compound; system; functional; remark; result
ferroelectric o-phase (Pca21) Hf0.5Zr0.5O2 (001) layer between two grounded Mo (110) contacts; 8 cation planes thick, ordered alloy, bcc Mo strained to fit the film, single domain, polarization counted from cubic fluorite, with Ge in place of all the outermost cations at its top interface, polarized toward the top interface; LDA on r2SCAN+rVV10 geometries; "the same calculation in HSE06 missed its lab check; an interface reacted"; "electron barrier height for polarization directed away from the interface 1.24 eV; electron barrier height for polarization directed toward the interface 0.87 eV; hole barrier height for polarization directed away from the interface 2.72 eV; hole barrier Φh at the interface with positive bound polarization charge 3.08 eV"
(0001)-oriented wurtzite Zn0.67Mg0.33O between short-circuited tantalum-terminated TaC(111) electrodes; 8 cation layers thick, ordered alloy with zigzag minority-cation chains, rock-salt TaC strained to match the film, single domain; RPBE on r2SCAN+rVV10 geometries; "the same calculation in HSE06 missed its lab check; an interface reacted; a band edge is near the Fermi level in r2SCAN+rVV10, so carriers may spill into the film"; "electron barrier height for polarization directed away from the interface -0.09 eV; electron barrier height for polarization directed toward the interface -0.34 eV; hole barrier height for polarization directed away from the interface 1.94 eV; hole barrier Φh at the interface with positive bound polarization charge 2.18 eV"
short-circuited RuO2(100)/Hf0.5Zr0.5O2(001)/RuO2(100) capacitor with a polar Pca2_1 film and O-terminated electrodes; 8 cation planes thick, ordered alloy, rutile RuO2 strained to fit the film, abrupt single-domain model, polarization counted from cubic fluorite, with 1 O added for each outermost cation at its top interface, polarized toward the top interface; spin-polarized r2SCAN+rVV10 on geometries relaxed without spin; "the same calculation in HSE06 missed its lab check; carriers spilled into the film in r2SCAN+rVV10, so barriers and fields reflect a pinned band edge, not the interface"; "electron barrier height for polarization directed away from the interface 3.72 eV; electron barrier height for polarization directed toward the interface 5.19 eV; hole barrier height for polarization directed away from the interface 0.96 eV; hole barrier Φh at the interface with positive bound polarization charge -0.52 eV"
ferroelectric o-phase (Pca21) ZrO2 (111) layer between two grounded Ru (0001) contacts; 6 cation planes thick, hcp Ru strained to fit the film, abrupt single-domain model, polarization counted from cubic fluorite, with 1/2 N added for each outermost cation at its top interface, polarized away from the top interface; TASK on r2SCAN+rVV10 geometries; the same calculation in HSE06 missed its lab check; "electron barrier height for polarization directed away from the interface 2.28 eV; electron barrier height for polarization directed toward the interface 2.23 eV; hole barrier height for polarization directed away from the interface 2.81 eV; hole barrier Φh at the interface with positive bound polarization charge 2.86 eV"
short-circuited TiC(110)/wurtzite AlN(0001)/TiC(110) capacitor; film with 8 cation planes, rocksalt TiC coherently strained to it, no domain walls; HSE06 band edges on the r2SCAN+rVV10 line-up; "this method missed its lab check; an electrode reconstructed; an interface reacted"; "electron barrier height for polarization directed away from the interface 2.74 eV; electron barrier height for polarization directed toward the interface 2.32 eV; hole barrier height for polarization directed away from the interface 2.92 eV; hole barrier Φh at the interface with positive bound polarization charge 3.34 eV"
short-circuited capacitor of wurtzite Al0.67Sc0.33N (0001) between a Mo(110) bottom electrode and an Al(111) top electrode; 8 cation planes thick, ordered alloy with zigzag chains of the rarer cation, bcc Mo and fcc Al strained to fit the film, abrupt single-domain model, polarized away from the top interface; RPBE on r2SCAN+rVV10 geometries; "the same calculation in HSE06 missed its lab check; an electrode reconstructed"; "electron barrier height for polarization directed away from the interface 0.89 eV; electron barrier height for polarization directed toward the interface 1.30 eV; hole barrier height for polarization directed away from the interface 2.18 eV; hole barrier Φh at the interface with positive bound polarization charge 1.76 eV"
wurtzite Al0.86B0.14N(0001) thin-film capacitor with its top and bottom Ir(111) electrodes shorted together; thickness 8 cation planes, cation-ordered alloy (zigzag chains of the less abundant cation), fcc-Ir strained in plane to the ferroelectric, atomically sharp interfaces, monodomain; HSE06 band edges on the r2SCAN+rVV10 line-up; this method missed its lab check; "electron barrier height for polarization directed away from the interface 3.69 eV; electron barrier height for polarization directed toward the interface 2.98 eV; hole barrier height for polarization directed away from the interface 2.14 eV; hole barrier Φh at the interface with positive bound polarization charge 2.84 eV"
short-circuited RuAl/PbTiO3/RuAl (001) heterostructure with Ru-terminated RuAl and with PbTiO3 in the tetragonal P4mm phase; TiO2-terminated bottom, PbO-terminated top, 16 cation monolayers, CsCl-prototype RuAl electrodes strained to match the film, abrupt single-domain supercell, polarization pointing toward the top electrode; PBEsol with a finer k-mesh on r2SCAN+rVV10 geometries; "the same calculation in HSE06 missed its lab check; the electrode is strained by up to 8.0%"; "electron barrier height for polarization directed away from the interface 0.59 eV; electron barrier height for polarization directed toward the interface 0.40 eV; hole barrier height for polarization directed away from the interface 1.10 eV; hole barrier Φh at the interface with positive bound polarization charge 1.29 eV"
a shorted capacitor of polar (Pca21) ZrO2 (001) between Ti-ended TiB2(0001) electrodes; 8 cation planes thick, AlB2-type TiB2 strained to fit the film, abrupt single-domain model, polarization counted from cubic fluorite; spin-polarized r2SCAN+rVV10 on geometries relaxed without spin; "the same calculation in HSE06 missed its lab check; the film became distorted at an interface"; "electron barrier height for polarization directed away from the interface 0.76 eV; electron barrier height for polarization directed toward the interface 0.44 eV; hole barrier height for polarization directed away from the interface 3.65 eV; hole barrier Φh at the interface with positive bound polarization charge 3.97 eV"
a shorted capacitor of tetragonal (P4mm) KNbO3 (001) between Au(001) electrodes; 16 cation planes thick, ending in NbO2 below and KO above, fcc Au strained to fit the film, abrupt single-domain model, polarized toward the top interface; r2SCAN+rVV10; "the same calculation in HSE06 missed its lab check; sensitive to the k-mesh; a band edge is near the Fermi level in r2SCAN+rVV10, so carriers may spill into the film"; "electron barrier height for polarization directed away from the interface 0.15 eV; electron barrier height for polarization directed toward the interface 1.32 eV; hole barrier height for polarization directed away from the interface 1.84 eV; hole barrier Φh at the interface with positive bound polarization charge 0.67 eV"
short-circuited metal-ferroelectric-metal capacitor of P4mm PbTiO3(001) with RuO2-terminated SrRuO3(001) as the metal; film of 17 cation layers ending in PbO, SrRuO3 (cubic perovskite) electrodes matched to the film's in-plane lattice, ideal abrupt monodomain model, La substituted for every terminal cation at the top interface, polarized toward the bottom interface; HSE06 band edges on the r2SCAN+rVV10 line-up; "this method missed its lab check; sensitive to spin; carriers spilled into the film in r2SCAN+rVV10, so barriers and fields reflect a pinned band edge, not the interface"; "electron barrier height for polarization directed away from the interface 1.26 eV; electron barrier height for polarization directed toward the interface 0.40 eV; hole barrier height for polarization directed away from the interface 1.65 eV; hole barrier Φh at the interface with positive bound polarization charge 2.51 eV"
wurtzite Al0.67Sc0.33N (0001) film on a Mo(110) bottom contact and under a W(110) top contact, electrodes shorted; 8 cation planes thick, ordered alloy with zigzag chains of the rarer cation, bcc Mo and bcc W strained to fit the film, abrupt single-domain model, polarized toward the top interface; r2SCAN+rVV10; the same calculation in HSE06 missed its lab check; "electron barrier height for polarization directed away from the interface 1.10 eV; electron barrier height for polarization directed toward the interface 1.51 eV; hole barrier height for polarization directed away from the interface 2.26 eV; hole barrier Φh at the interface with positive bound polarization charge 1.85 eV"
short-circuited TaN(111)/Hf0.5Zr0.5O2(001)/TaN(111) capacitor with a polar Pca2_1 film and Ta-terminated electrodes; ordered alloy slab spanning 8 cation planes, NaCl-structure TaN constrained to the film's in-plane lattice, one domain, abrupt interfaces, 1/2 extra oxygen per outermost cation at the top interface, P referenced to cubic fluorite and pointing at that interface; PBEsol on r2SCAN+rVV10 geometries; "the same calculation in HSE06 missed its lab check; an electrode reconstructed"; "electron barrier height for polarization directed away from the interface 0.84 eV; electron barrier height for polarization directed toward the interface 0.94 eV; hole barrier height for polarization directed away from the interface 3.22 eV; hole barrier Φh at the interface with positive bound polarization charge 3.11 eV"
short-circuited asymmetric capacitor of tetragonal PbTiO3 (001) (P4mm) on SrRuO3(001) with SrO termination, topped by Ag(001); 17 cation planes ending in TiO2, cubic perovskite SrRuO3 and fcc Ag electrodes coherently matched to the film, abrupt single-domain model, P pointing from the top interface toward the bottom after self-switching from the opposite polarity; PBEsol on r2SCAN+rVV10 geometries; "the same calculation in HSE06 missed its lab check; the top electrode is strained by up to 5.0%; sensitive to the k-mesh; carriers spilled into the film in r2SCAN+rVV10, so barriers and fields reflect a pinned band edge, not the interface"; "electron barrier height for polarization directed away from the interface 0.75 eV; electron barrier height for polarization directed toward the interface -0.32 eV; hole barrier height for polarization directed away from the interface 0.88 eV; hole barrier Φh at the interface with positive bound polarization charge 1.95 eV"
(0001)-oriented wurtzite Al0.67Sc0.33N between short-circuited titanium-terminated TiN(111) electrodes; 8 cation planes thick, ordered alloy with zigzag chains of the rarer cation, rock-salt TiN strained to fit the film, single domain, with In in place of all the outermost cations at its top interface, polarized toward the top interface; PBEsol on r2SCAN+rVV10 geometries; "the same calculation in HSE06 missed its lab check; the electrode is strained by up to 5.6%; an interface reacted"; "electron barrier height for polarization directed away from the interface 0.33 eV; electron barrier height for polarization directed toward the interface 0.86 eV; hole barrier height for polarization directed away from the interface 2.40 eV; hole barrier Φh at the interface with positive bound polarization charge 1.87 eV"
(0001)-oriented wurtzite Zn0.67Mg0.33O between short-circuited aluminum-terminated CoAl(001) electrodes; t = 8 cation planes, ordered alloy with the scarcer cation in zigzag chains, CoAl (CsCl structure) with in-plane lattice set to the film's, uniformly polarized; PBEsol on r2SCAN+rVV10 geometries; "the same calculation in HSE06 missed its lab check; an interface reacted; sensitive to the k-mesh; carriers spilled into the film in r2SCAN+rVV10, so barriers and fields reflect a pinned band edge, not the interface"; "electron barrier height for polarization directed away from the interface -0.48 eV; electron barrier height for polarization directed toward the interface -0.69 eV; hole barrier height for polarization directed away from the interface 2.10 eV; hole barrier Φh at the interface with positive bound polarization charge 2.32 eV"
ferroelectric orthorhombic (Pca2_1) Hf0.5Zr0.5O2(111) sandwiched between short-circuited Pt(111) electrodes; 6 cation planes thick, ordered alloy, fcc Pt strained to fit the film, abrupt single-domain model, polarization counted from cubic fluorite, with 1/2 O added and 1/2 H added for each outermost cation at its top interface, polarized toward the top interface; TASK on r2SCAN+rVV10 geometries; "the same calculation in HSE06 missed its lab check; an electrode reconstructed"; "electron barrier height for polarization directed away from the interface 2.99 eV; electron barrier height for polarization directed toward the interface 3.26 eV; hole barrier height for polarization directed away from the interface 2.32 eV; hole barrier Φh at the interface with positive bound polarization charge 2.05 eV"
tetragonal PbTiO3(001) thin film (space group P4mm) with rhodium (001) top and bottom electrodes shorted together; 16 cation layers, TiO2 below, PbO above, fcc Rh lattice-matched to the film, abrupt interfaces, monodomain, polarization oriented toward the top interface; r2SCAN+rVV10; the same calculation in HSE06 missed its lab check; "electron barrier height for polarization directed away from the interface 0.91 eV; electron barrier height for polarization directed toward the interface 0.89 eV; hole barrier height for polarization directed away from the interface 1.13 eV; hole barrier Φh at the interface with positive bound polarization charge 1.15 eV"
ferroelectric o-phase (Pca21) HfO2 (111) layer between two grounded Ru (0001) contacts; 6 cation planes thick, hcp Ru strained to fit the film, abrupt single-domain model, polarization counted from cubic fluorite, with 1 O added for each outermost cation at its top interface, polarized toward the top interface; r2SCAN+rVV10; the same calculation in HSE06 missed its lab check; "electron barrier height for polarization directed away from the interface 2.16 eV; electron barrier height for polarization directed toward the interface 3.03 eV; hole barrier height for polarization directed away from the interface 2.81 eV; hole barrier Φh at the interface with positive bound polarization charge 1.94 eV"
a shorted capacitor of wurtzite Al0.67Sc0.33N (0001) between Mo(110) electrodes; 8 cation planes thick, ordered alloy with zigzag chains of the rarer cation, bcc Mo strained to fit the film, abrupt single-domain model, with Al in place of all the outermost cations at its top interface, polarized away from the top interface; r2SCAN+rVV10; the same calculation in HSE06 missed its lab check; "electron barrier height for polarization directed away from the interface 0.98 eV; electron barrier height for polarization directed toward the interface 1.45 eV; hole barrier height for polarization directed away from the interface 2.40 eV; hole barrier Φh at the interface with positive bound polarization charge 1.94 eV"
wurtzite AlN(0001) sandwiched between short-circuited Ru(0001) electrodes; 16-cation-plane film, A3 (hcp) Ru strained to the film's in-plane lattice, idealized abrupt single-domain geometry; LDA on r2SCAN+rVV10 geometries; "the same calculation in HSE06 missed its lab check; sensitive to the k-mesh"; "electron barrier height for polarization directed away from the interface 2.64 eV; electron barrier height for polarization directed toward the interface 2.78 eV; hole barrier height for polarization directed away from the interface 1.69 eV; hole barrier Φh at the interface with positive bound polarization charge 1.55 eV"
wurtzite Al0.67Sc0.33N(0001) thin-film capacitor with its top and bottom Pt(111) electrodes shorted together; 8 cation planes, ordered alloy with zigzag chains of the minority cation, fcc Pt strained to the film, abrupt single-domain model, first metal plane of the top electrode replaced by Nb, polarization pointing away from the top interface; PBEsol on r2SCAN+rVV10 geometries; "the same calculation in HSE06 missed its lab check; an electrode reconstructed"; "electron barrier height for polarization directed away from the interface 0.62 eV; electron barrier height for polarization directed toward the interface 1.95 eV; hole barrier height for polarization directed away from the interface 2.30 eV; hole barrier Φh at the interface with positive bound polarization charge 0.97 eV"
short-circuited TiN(111)/Hf0.5Zr0.5O2(001)/TiN(111) capacitor with a polar Pca2_1 film and Ti-terminated electrodes; film: 8 cation layers of ordered alloy, electrodes: rock-salt TiN strained to film, model: abrupt and single-domain, P reference: cubic fluorite, top interface: 1/2 N added per outermost cation, P direction: away from top; r2SCAN+rVV10; "the same calculation in HSE06 missed its lab check; the film became distorted at an interface"; electron barrier height for polarization directed toward the interface 0.37 eV
a shorted capacitor of polar (Pca21) ZrO2 (001) between N-ended HfN(111) electrodes; 8 cation planes thick, rock-salt HfN strained to fit the film, abrupt single-domain model, polarization counted from cubic fluorite; LDA on r2SCAN+rVV10 geometries; "the same calculation in HSE06 missed its lab check; an electrode reconstructed"; "electron barrier height for polarization directed away from the interface 1.68 eV; electron barrier height for polarization directed toward the interface 1.87 eV; hole barrier height for polarization directed away from the interface 2.13 eV; hole barrier Φh at the interface with positive bound polarization charge 1.94 eV"
a shorted capacitor of wurtzite Zn0.67Mg0.33O (0001) between Zr-ended ZrN(111) electrodes; 8 cation planes thick, ordered alloy with zigzag chains of the rarer cation, rock-salt ZrN strained to fit the film, single domain; PBEsol with a finer k-mesh on r2SCAN+rVV10 geometries; "the same calculation in HSE06 missed its lab check; an interface reacted; carriers spilled into the film in r2SCAN+rVV10, so barriers and fields reflect a pinned band edge, not the interface"; "electron barrier height for polarization directed away from the interface -0.23 eV; electron barrier height for polarization directed toward the interface -0.88 eV; hole barrier height for polarization directed away from the interface 1.85 eV; hole barrier Φh at the interface with positive bound polarization charge 2.49 eV"
a shorted capacitor of wurtzite AlN (0001) between Nb(111) electrodes; 8 cation planes thick, bcc Nb strained to fit the film, abrupt single-domain model; RPBE on r2SCAN+rVV10 geometries; "the same calculation in HSE06 missed its lab check; an electrode reconstructed"; "electron barrier height for polarization directed away from the interface 2.10 eV; electron barrier height for polarization directed toward the interface 2.30 eV; hole barrier height for polarization directed away from the interface 2.24 eV; hole barrier Φh at the interface with positive bound polarization charge 2.04 eV"